Calculated properties

Within HSE06, the B–Ti complex (B_Mg–Ti_Mg) in periclase (magnesium oxide) (charge 0, spin 3/2, about C1 symmetry, nucleus: O with 5 Mg at 1.96 to 2.05 Å, 4.81 Å from the atom with the most spin) (remark: a state with opposed spins is lower; the ground state is unsure) is found to have a site-projected net spin of p character (PAW sphere) of 0.022 electrons. Within one-shot HSE06 on r²SCAN+rVV10 orbitals and geometries, an antipolar Pbca Hf0.5Zr0.5O2 (001) slab in vacuum (6 cation layers) (indexed on a 10.0 × 5.2 × 5.1 Å cell, Hf and Zr in alternate planes, bare, doped with 2 N for O and 1 O vacancy per 53 Å² cell, dopants in the second cation layer) (remark: not checked against measurements; includes a lasting rearrangement of the host; includes a move of the O vacancy to the surface) is found to have an E_sol (NH3 in, H2O out) of 2.379 eV per N. Within r²SCAN on HSE06 geometries, the Mn–O complex (Mn_Ga–O_N) in wurtzite gallium nitride [P63mc, #186] (charge 0, spin 5/2, about Cs symmetry, nucleus: Ga with 4 N at 1.92 to 1.96 Å, 3.17 Å from the atom with the most spin, mean of 2 alike) is found to have a ⁶⁹Ga quadrupolar coupling constant CQ of -8.87 MHz and a Voronoi atomic spin population ρ of 0.009 electrons. Within ωB97M-V/SMD//B3LYP-D4 with 12 explicit outer waters, the ionization equilibrium [Mn(C3H3O4)(H2O)4]⁺ ⇌ H⁺ + [Mn(C3H2O4)(H2O)4] in aqueous media (ligand, in any protonation state: malonate) (remark: this method missed its lab check; the method's mean absolute error on like measurements is 1.6 log units) is found to have a negative base-10 logarithm of the acid dissociation constant at 25 °C of 2.1 and a ΔG° of reaction at 25 °C of 12.0 kJ/mol. a Si dangling bond (backed by three O) with added OH near the interface of SiO2 on Si(001) (model 2) (2.6 Å into the amorphous SiO2 from interface 1) was studied in r²SCAN (remark: one site in one model; the site was built around H, so may be tight; a lower structure may be missing; its depth differs with its charge; not checked against measurements), where its OH binding energy (positive = bound) vs. the free radical, charge state 0 before and after equals 6.00 eV, its OH binding energy (positive = bound), free-radical reference, Fermi level at the top of the Si valence band equals 6.00 eV, its OH binding energy vs. the free radical, positive when bound, EF at Si mid-gap equals 6.00 eV and its OH binding energy vs. the free radical, positive when bound, EF at the Si CBM equals 6.00 eV. interstitial fluorine just below the silicon-terminated (011) surface of IrSi (a, b, c labelled so that b < a < c, 1.3 F atoms per square nanometre, most stable site 2.15 to 4.3 Å beneath the surface) was studied in rev-vdW-DF2 (remark: a whole plane shifted sideways, so it may depend on the slab's size), where its height h of F above the top atoms of the bare surface equals -4.41 Å, its shortest F–Si distance equals 1.71 Å and its Bader charge on F equals -0.85 e. a regular As–As bond with an extra O near the interface of As-terminated In0.5Ga0.5As(001) capped by Al2O3 (1.2 Å deep in In0.5Ga0.5As, interface 1, top As-terminated In0.5Ga0.5As(001)/Al2O3 interface) was studied in HSE06 (remark: one site in one model; one charge is only metastable; this method missed its lab check), where its thermodynamic charge-state transition energy (+2/+1) from the valence band top of In0.5Ga0.5As equals -0.29 eV. Au migration by the vacancy mechanism in NbB2 [P6/mmm] (on Nb's site, paired with a vacancy of Nb) was studied in r²SCAN, where its Bader atomic charge of gold in the transition-state configuration equals -0.50 e, its magnetic moment of Au at the transition state equals 0.01 μB, its relaxation volume at the saddle point equals 10.0 Å³ and its nearest gold-boron distance at the transition state equals 2.10 Å. lone vanadium adatom on suspended monolayer 1H-WSe2 with one W and three of its coordinating Se atoms missing, cut from the upper surface (where the adatom comes to rest after approaching the upper face) was studied in r²SCAN+rVV10 (remark: this method missed its lab check), where its height relative to the layer mid-plane (negative below) equals -0.15 Å. the reaction NiCp(NO)* → Ni(Cp)* + NO* on Si-terminated NiSi2(111) precovered with 5.2 CH3 per nm² (surface cell area 1.15 nm²) was studied in harmonic transition-state theory on RPBE//rev-vdW-DF2 (remark: may be too fast, as any rise to the separated fragments isn't counted), where its log10 of the reactive sticking probability at 300 °C, assuming no blocking by the layer equals -15.4. Interstitial Ag in MgZnSe2 [P-4m2] (an ordered alloy) was studied in r²SCAN+rVV10, where its silver Bader net charge at a total defect charge of +1 equals 0.10 e and its silver Bader net charge at a total defect charge of -1 equals 0.24 e. The reaction AlHMe2 → AlMe2* + H* (dissociative adsorption) on bare Al(111) (1.10 nm² cell) was studied in r²SCAN+rVV10 (remark: not checked against measurements), where its pre-reaction adsorption energy, negative when bound equals -1.23 eV and its energy of the product relative to the separated reactants equals -0.58 eV. Within r²SCAN+rVV10, a gain peak (mostly the antisymmetric C-H stretch of CH3 bonded to C) in the infrared difference spectrum (after less before, reacting groups only, field normal to the surface, 20 cm-1 line width) of the step O-H* + ZnEt2 → O-ZnEt* + C2H6 on InGaZnO4 (amorphous, surface OH: 6.9 nm⁻²) (cell area 1.2 nm²) (remark: such values missed their lab check in r2SCAN+rVV10; one small patch, and a learned potential made the glass; noisy force constants; the product may have lower forms) is found to have a wave number (harmonic) of 3053 cm-1. Within PBEsol, the band of the Si-O stretch of O bonded to Hf and Si (mixed with the bend of OH bonded to Hf and Si; one mode per cell) at the reacting site after the step O-HfCl3* + Me2NNH2 → O-HfCl2(NHNMe2)* + HCl (earlier: HfCl4 binds at O-H and loses Cl as HCl) on α-cristobalite SiO2(101) with 4.9 single silanols per nm² (1.6 nm² cell) (remark: not checked against measurements; the product may have lower forms; rough, from few k-points) is found to have an IR band intensity per simulation cell (sum over both field directions parallel to the surface) of 130 km/mol. Within transition-state theory with Eckart tunneling on CCSD(T)//ωB97X-D3(BJ), the gas-phase ligand-exchange reaction MoF6 + GeH4 → MoHF5 + GeH3F (remark: not checked against measurements; its basis overbinds saddles with such heavy atoms, so the barrier is probably too low) is found to have a log10 of the high-pressure-limit rate constant (cm³ molecule⁻¹ s⁻¹) at 100 °C of -29.1, a log10 of the high-pressure-limit rate constant (cm³ molecule⁻¹ s⁻¹) at 200 °C of -25.7, a log10 of the high-pressure-limit rate constant (cm³ molecule⁻¹ s⁻¹) at 300 °C of -23.4 and a log10 of the high-pressure-limit rate constant (cm³ molecule⁻¹ s⁻¹) at 400 °C of -21.8. Within HSE06 on r²SCAN geometries, an O atom (bonded to 1 In and 2 Ga; 3.80 Å from the defect) at an O vacancy (charge 0; the missing O was bonded to 2 In and 1 Ga; nearest metals Ga at 1.6 Å, In at 1.7 Å, In at 2.7 Å, In at 2.9 Å and Ga at 3.4 Å) in amorphous In-Ga oxide (In:Ga = 1:2) (remark: such values missed their lab check; a learned potential made the glass) is found to have a C_Q (e²qQ/h) of ¹⁷O of 5.12 MHz. C11b MoSi2 with Ag substituted on Si sites at the (112)[1-10] symmetric tilt grain boundary (A = 0.82 nm² per solute) was studied in PBEsol (remark: not checked against measurements), where its ΔW_sep per solute atom (Rice-Wang), solute at the most stable site of either fracture surface, negative for embrittlement equals -1.15 eV. C in place of Si close to the boundary between the SiO2 film and the 4H-SiC(11-20) substrate (2.0 Å from interface 2 in a-SiO2, coordinated by 1 C and 3 O) was studied in HSE06 (remark: one site in one model; one charge is only metastable; includes a wider rearrangement of the stack; not converged with the cell's size; its depth differs with its charge; this method missed its lab check; includes rebonding), where its optical charge-transition level from charge -1 to 0, relative to the 4H-SiC VBM equals 1.62 eV, its E_rel (q: -1 → 0, after the vertical transition) equals 1.64 eV and its mass-weighted displacement ΔQ between charge states 0 and -1 equals 10.1 amu^½ Å. the gas-phase reaction Rh(hfac)(CO) + SiH2Cl2 → Rh(SiH2Cl)(hfac)Cl(CO) (hfac: hexafluoroacetylacetonate) was studied in collision theory for hard spheres 5 Å across (remark: not checked against measurements; no saddle was found, and the real rate may be far lower; may be far slower at low pressure), where its upper bound on log10 k_HPL at 100 °C (k in cm³/molecule/s) equals -9.6, its upper bound on log10 k_HPL at 200 °C (k in cm³/molecule/s) equals -9.5, its upper bound on log10 k_HPL at 300 °C (k in cm³/molecule/s) equals -9.5 and its upper bound on log10 k_HPL at 400 °C (k in cm³/molecule/s) equals -9.5. Within r²SCAN, an In atom (bonded to 6 O; 3.29 Å from the defect) at interstitial H (charge -1; as H on metal; nearest metals Zn at 1.8 Å, In at 2.0 Å, In at 3.3 Å, In at 3.3 Å and In at 3.4 Å) in amorphous indium-zinc oxide (5:1 In:Zn) (remark: not checked against measurements; a learned potential made the glass; usually not the lowest form at this charge; without the cell's charged background, about 0.2 eV higher per unit of positive charge; with the core hole its sign may differ) is found to have an initial-state In 1s binding energy relative to the average for indium in the defect-free film of 0.03 eV and an initial-state ΔBE(In 1s) vs. the same atom without the defect of 0.07 eV. Within PBEsol, a 6-atom Zn nanocluster on β-Si3N4(10-10) whose surface holds 4.5 NH2 and 4.5 NH per nm² (not reacted with the substrate) (remark: the same calculation in r2SCAN+rVV10 missed its lab check; a lower structure may have been missed; the flat form may be barely stable, or a saddle) is found to have a heaped or upright minus flat-lying energy difference of -1.83 eV. a Ga dangling bond (backed by three N) near the interface of SiO2 on the polar faces of Al0.25Ga0.75N (0.6 Å into the Al0.25Ga0.75N from interface 1, the metal face, (0001), of Al0.25Ga0.75N against SiO2, total charge 0, reaction: among the atoms of Ga-H + H′2, a step that breaks Ga-H and H-H and forms Ga-O and H-H) was studied in r²SCAN+rVV10 (remark: one path at one site in one model; the H2 is bound to the site; the products have a lower arrangement; not checked against measurements), where its ΔE = E_final − E_initial equals 0.53 eV. Within rev-vdW-DF2, an ordered monolayer of the amine C12H27N (R-NH2 → RNH2*, R = dodecyl) on bare rutile GeO2(110) (2.8 molecules per nm², 1 per cell) (remark: this kind of calculation missed its lab check; sensitive to the slab's thickness; such changes were mostly too negative) is found to have a change in work function after coating, taken as the vacuum-level step with band bending neglected of -2.76 eV. Within r²SCAN+rVV10, the etch step *SbH + HCl(g) → Cl (on 1 Ga) + *SbH-H (HCl splitting its H-Cl bond; once the site has reacted with 1 HCl) on pristine GaSb(110) (1.58 nm² surface cell) is found to have a Sb-H distance at the transition state (a bond that the reaction forms) of 1.95 Å, a chlorine–hydrogen separation in the transition state for the bond that breaks of 1.69 Å and a lower limit of the transition-state imaginary vibrational frequency of 502 cm-1. Within HSE06-D3(BJ)//r²SCAN+rVV10, the reaction Hf* + 4 F* + 2 H(Me2amd)(g) → Hf vacancy + HfF2(Me2amd)2(g) + 2 HF(g) (Me2amd = N,N'-dimethylacetamidinate) at a top Hf atom (originally bonded to 6 F) on amorphous HfF4 (1.39 nm² surface cell) (remark: r2SCAN+rVV10 missed its lab check on which materials etch; one site of one small amorphous model) is found to have an overall reaction energy per atom removed of 3.25 eV. Within harmonic transition-state theory on r²SCAN+rVV10//rev-vdW-DF2, WO2Cl2* → WO2Cl* + Cl* on O-precovered, Si-terminated tetragonal WSi2(112) (12.1 O/nm²) (surface cell area 1.24 nm²) (remark: the same calculation in rev-vdW-DF2 missed its lab check on clean surfaces' barriers; the saddle has no imaginary mode on a rigid slab; the surface itself rearranges; the layer rearranges into a higher form than its reference, and a lower one may exist; may include a further rebuilding of the surface; may be too fast, as any rise to the separated fragments isn't counted) is found to have a log10 of the reactive sticking probability at 300 °C, assuming no blocking by the layer of -1.9. the bond-breaking step MoF5* → MoF4* + F* on hydrogen-precovered molybdenum (110), 10.7 H nm⁻² (surface cell area 1.12 nm²) was studied in rev-vdW-DF2 (remark: this method missed its lab check on clean surfaces' barriers), where its Ea,app (from the gas-phase reactant) equals -2.99 eV and its transition-state energy relative to that on the clean surface, both referenced to the gas phase equals 0.92 eV. Within r²SCAN on r²SCAN+rVV10 geometries, a surface Ti atom (bonded to H and 9 Ti, and to Si of the adsorbate; 0.1 Å above the adsorbate-free surface's top heavy atom) beside the adsorbed product of the step SiH4 → SiH3* + H* on uncovered (0001) face of titanium (coverage = 0.84/nm2) (remark: the product may have lower forms) is found to have a Bader charge on Ti in the ground state of 0.51 e and a Ti Bader charge (core-hole state, incl. hole charge) of -0.13 e. Within PBEsol on HSE06 geometries, an Os-for-Hf substitution (Os_Hf) in monoclinic hafnium oxide (charge +1, spin 3/2, about C1 symmetry, nucleus: Os with 6 O at 1.89 to 2.05 Å, part of the defect and with the most spin) (remark: transition-metal guests' couplings missed their lab check; much of the isotropic part may be the PAW potential's error; the PAW potential made test molecules' isotropic parts too large; the orbital term is left out, and may be large; the isotropic part lacks core polarization) is found to have a ¹⁸⁹Os HFC constant a_iso of -180 MHz. An H atom (neighbours In at 1.79 Å (which has 5 O), Zn at 1.84 Å (3 O); nearest O at 2.46 and 2.52 Å) at an O vacancy with one H 3.0 Å away (charge -1; as H on metal; the missing O was bonded to 1 Ga and 2 Zn; the metals nearest to the vacant site are Ga at 1.6 Å, Zn at 1.7 Å, Zn at 2.0 Å, Zn at 3.0 Å and Zn at 3.2 Å) in In-Ga-Zn oxide (amorphous, 5:1:3 metal atomic ratio) was studied in LAK on r²SCAN geometries (remark: such values missed their lab check, which had only other elements; a learned potential made the glass; it may ionize in a larger cell; metals trap two of the electrons, and in HSE06 such forms are almost never as stable as charge +1), where its C_Q(²H) equals 0.047 MHz and its quadrupolar asymmetry parameter ηQ equals 0.59. atomic H adsorbed on Si-terminated PtSi(011) (axes b < a < c) precovered with 5.1 CH3 per nm² (surface cell area 1.58 nm²) was studied in rev-vdW-DF2 (remark: this method missed its lab check on clean surfaces), where its formation energy E_f with respect to gaseous H2 equals 0.04 eV and its weakening of adsorption relative to the clean surface (positive if weaker) equals 0.69 eV. Within harmonic transition-state theory on RPBE//rev-vdW-DF2, the reaction SiH3N(CH3)2* → N(CH3)2* + SiH3* on Si-terminated CoSi2(111) precovered with 2.7 Me-amd per nm² (1.49 nm² cell, Me-amd: N,N'-dimethylacetamidinate) (remark: an adsorbed state may be short-lived; the layer has a lower arrangement that the search missed; the layer rearranges into a higher form than its reference, and a lower one may exist; only an estimate, as no saddle converged; may be too fast, as any rise to the separated fragments isn't counted; the reactant is unbound in this method, so this means little) is found to have a log₁₀ of the forward rate constant kf (s⁻¹) at 200 °C of -14.7, a log₁₀ of the forward rate constant kf (s⁻¹) at 300 °C of -10.3 and a log₁₀ of the forward rate constant kf (s⁻¹) at 400 °C of -7.3.